Task: estimate the HSE06+D3(BJ) result for a 2D form of NpSeO₅ (P2₁/m) (1 layer thick).
Answer: EA 4.72 eV

Task: estimate the r2SCAN meta-GGA result for a (100)-oriented surface of GaZnCa₆ (I4/mmm) (slab thickness = 10.5 Å).
Answer: specific surface energy 0.58 J m⁻²

Task: estimate the DFT-LDA result for Cu₂SiSe₃ (Cmc2₁).
Answer: average electron effective mass 0.10 m0

Task: estimate the HSE06 hybrid DFT result for the (100) surface of Rb2VCl3F (Immm) (10.5 Å film) (remark: not the ground state).
Answer: IP 3.97 eV